TiPt3SiGe (P-6m2); mBEEF; net magnetic moment: 0.12 μB per atom
magnesium iron oxide (Mg2FeO4) (Cmmm), moments aligned in the same direction; r2SCAN; net magnetic moment: 0.29 μB per atom